Simulation summary

Task: estimate the PET-OMat-S (machine-learned potential) result for Co3Ni4Cu3 intermetallic (P3m1).
Answer: compression modulus 177 GPa

Task: estimate the PBE result for the (100) surface of LaScTe (P4/nmm) (11.1 Å film).
Answer: N(E) within ~0.2 eV of EF 1.149 states/eV per atom

Q: What does LDA give for a free-standing 2D crystal of Bi4Sb2Te9 (C2/m) (1 layer)?
A: The EA is 4.55 eV.

Task: estimate the PBEsol result for a neutral C monovacancy (next to 3 Cr and 3 Mo) in NbMoCr2Al2C2 (P3m1) (32-atom cell) (remark: doubtful: the average over energy may be far from the value at the Fermi level itself, and can even change the other way).
Answer: N(E) within ~0.4 eV of EF 0.600 states/eV per atom

Task: estimate the HSE06@PBE result for a (100)-oriented surface of ZrO2 (zirconium oxide) (P4_2/nmc) (3.6 Å film).
Answer: EA 1.89 eV
Experiment gives ZrO2 (phase not stated) an electron affinity of 2.5 eV.

Q: What does PBE give for a (11-20)-oriented surface of K4NaCl5 (potassium sodium chloride) (R-3m) (4.4 Å film)?
A: The VBM depth below vacuum is 6.10 eV.

Q: What does LDA give for a (001)-oriented surface of CrB-type CaSi (5.8 Å film)?
A: The work function is 3.68 eV.

Task: estimate the PET-OMAD-S (machine-learned potential) result for a (100)-oriented surface of ZrTiO4 (zirconium titanium oxide) (Pmma) (5.8 Å film).
Answer: E_surf 0.86 J m⁻²

Q: What does LDA give for a (001)-oriented surface of B1 KF (21.2 Å film) (remark: doubtful: it includes the strain energy of another functional's geometry)?
A: The E_surf is 0.29 J m⁻².

Q: What does r2SCAN give for a (010)-oriented surface of CoNiGeSi (Pmn2_1) (16.0 Å film)?
A: The N(E) within ~0.2 eV of EF is 0.598 states/eV per atom.

Task: estimate the PBE+D3(BJ) result for Br replacing Se (next to 2 Hf and 1 Pt) in HfPtS2Se2 (Pm) (1 in 8) (remark: doubtful).
Answer: cell spin magnetic moment 0.333 Bohr magnetons and largest local spin magnetic moment μ_spin 0.117 Bohr magnetons

Q: What does HSE06@PBE give for a (11-20) film of InGaAlAs3 (about 8 Å thick (on the ordered crystal's own axes), with P for the outermost As)?
A: The calculated smallest direct gap is 2.044 eV.

Q: What does LDA give for beta-HfNBr (R-3m)?
A: The calculated bandgap energy is 1.76 eV.

Task: estimate the PBEsol result for a neutral S antisite on the Ge site in a sheet of GeS (32-atom cell, Ge-rich) (remark: doubtful: it includes the strain energy of another functional's geometry).
Answer: energy of formation 2.06 eV

Task: estimate the PBE result for Sr replacing Ca in CaN2 (calcium nitride) (I4/mmm) (1 in 8).
Answer: N(E) within ~0.4 eV of EF 0.457 states/eV per atom

Task: estimate the r2SCAN result for a (100)-oriented surface of Ti2BC (P2_1/m) (4.4 Å film).
Answer: N(E) within ~0.2 eV of EF 0.489 states/eV per atom

Task: estimate the r2SCAN result for a neutral Sn monovacancy (site 1 of 3) in SiSn (Imm2) (30-atom cell, Si-rich).
Answer: energy of formation 1.51 eV

Task: estimate the r2SCAN result for Ga2AlAs3 (gallium aluminum arsenide) (Pm).
Answer: mean nearest-neighbour (NN) distance of gallium for a coordination number of 4 2.457 Å

Q: What does PBE give for a (11-20)-oriented surface of GaAlNAs (P3m1) (7.0 Å film)?
A: The EA is 3.92 eV.

Q: What does PBEsol+D3 give for the (0001) surface of Cu3Sn (P63/mmc) (8.6 Å film) (remark: doubtful: it includes the strain energy of another functional's geometry)?
A: The E_surf is 1.69 J m⁻².

Task: estimate the PBE+D3(BJ) result for a neutral S monovacancy (site 1 of 5) in Sn4S5Se3 (P3m1) (36-atom cell).
Answer: average displacement of first-nearest-neighbor atoms away from the defect site 0.082 Å and largest host-atom relaxation distance 0.646 Å

Task: estimate the MACE-MPA-0 (machine-learned potential) result for a (110)-oriented surface of CoPtNiAl3 intermetallic (C2/m) (4.9 Å film).
Answer: E_surf 1.59 J m⁻²

Task: estimate the PBEsol result for SnGeSi10 (Pm).
Answer: compression modulus 85 GPa

Task: estimate the PBEsol result for YNbO4 (yttrium niobium oxide) (P2/c).
Answer: lattice parameter a 5.091 Å, b-axis length 5.396 Å, c-axis lattice parameter 5.284 Å, density ρ 5.657 g cm⁻³, ⟨dNN⟩ 1.967 Å and angle between the a and c axes of the conventional cell 96.13 °
Measurements on YNbO4 (β-fergusonite, C2/c) find a density of 5.57 g/cm³ (calculated from cell).

Task: estimate the rev-vdW-DF2 result for Al replacing Sn in PbSnO2 (lead tin oxide) (Imma) (12.5% Al).
Answer: lattice parameter a 5.511 Å, b-axis length 5.580 Å, c-axis lattice parameter 9.760 Å, ⟨d⟩ from the doped site to its 4 NNs 1.838 Å and relative change in volume per atom -2.604 %

Task: estimate the PET-OMat-S (machine-learned potential) result for a (010)-oriented surface of MnP-type PdSn (3.9 Å film).
Answer: E_surf 0.80 J m⁻²

Task: estimate the PBEsol+D3(BJ) result for a sheet of LiBiCl2Br2 (Cmmm) (5 layers).
Answer: calculated smallest direct gap 2.791 eV

Q: What does WC give for a neutral O monovacancy in a sheet of LiOH (24-atom cell) (remark: doubtful)?
A: The VBM depth below vacuum is 4.84 eV.

Q: What does PBE give for In substituting for Pt in C15 CaPt2 (Fd-3m) (1 in 16)?
A: The N(E) within ~0.4 eV of EF is 0.551 states/eV per atom.

Task: estimate the PET-OMat-S (machine-learned potential) result for a free-standing 2D crystal of Nb3S3TeSe2.
Answer: formation energy from the elements -0.87 eV atom⁻¹

Task: estimate the PBEsol result for a neutral Ge monovacancy in GeSi2O6 (C2) (36-atom cell).
Answer: calculated largest energy gap near the Fermi level 3.395 eV and calculated HOMO-LUMO gap 0.320 eV

Q: What does MACE-MPA-0 (machine-learned potential) give for a neutral Zr monovacancy in ZrMoN2 (zirconium molybdenum nitride) (P-6m2) (36-atom cell, from the pure elements)?
A: The energy of formation is 0.76 eV.